According to HSEsol, Ti₄Ag (R3̄m, No. 166) (in the AgAl₄ lattice) has a density of states within about 0.2 eV of the Fermi energy of 0.774 states/eV per atom.
At the HSE06 level, SnCa₆SiO₂ (P4/mmm, No. 123) (P4/mmm configuration, 33% heteroatomic pairs) shows a computed VBM–CBM gap of 0.42 eV.
At the PET-OMat-S (machine-learned potential) level, infinite-layer CuSrO₂ (P4/mmm, No. 123) shows a bulk modulus B0 of 109 GPa.
At the PBEsol level, Li2ZnBr2I2 (P1) (+2% uniaxial strain along [010]) shows a computed minimum vertical band gap of 3.379 eV.
According to SevenNet-0 (machine-learned potential), TaMgO₃ (Cmcm, No. 63) has a volume per atom of 15.6 Å^3/atom.
At the r2SCAN level, Hg3ZnS2Te2 (P3m1) (+2.4% biaxial strain in the (0001) plane, other dimensions held) shows a total energy per atom referenced to zero strain of 10.44 meV atom⁻¹ and a direction-averaged in-plane stress σip (positive for tension) of 2.321 GPa.
According to MACE-MPA-0 (machine-learned potential), Cu₃SrO₄ (P4/mmm, No. 123) has an elastic modulus C44 of 12.00 GPa and a Voigt-Reuss-Hill Poisson ratio ν_VRH of 0.310.
According to SevenNet-l3i5 (machine-learned potential), Ru₄Nb₃Ge₄ (Immm, No. 71) (remark: doubtful: it relaxed to a cell whose proportions differ from the given one's by over 8%) has a bulk modulus B0 of 189 GPa.